formula	case	method	remark	closest bonding distance of adsorbate F to surface Sn [angstrom]	closest bonding distance of adsorbate W to surface O [angstrom]	largest change in W-F bond length on adsorption [angstrom]
WF6 on pristine rutile-type SnO2(110)	intact molecule, surface coverage 0.78 nm^-2	r2SCAN+rVV10	partly dissociated, with a bond stretched by over 18%	2.01	1.98	0.415